PBEsol gives Ag3 S2 Sb1 Se1 Te1 in P1 a K_0 of 27 GPa. r2SCAN predicts that Cu1 Hf1 Ir1 in Cmcm (under biaxial strain of -1.5% in the (010) plane) has a longest Hf–X distance (X = first-shell neighbor) of 3.309 Å and a lattice strain Δd/d_0 of the (010) planes of 1.791 %. PET-MAD-S 1.6 (machine-learned potential) predicts that Au1 Bi1 O1 Te1 in Cmme (remark: without LO-TO splitting) has a top zone-centre optical mode of 375 1/cm. revTPSS gives Ir5 Re1 in Cmmm a density of states within about 0.4 eV of the Fermi energy of 0.762 states/eV per atom.